DFT results

1. Zr$_{2}$NbN$_{3}$ [No. 139], uniaxial [001] strain of +0.5%: PBE mean transverse strain -0.080 %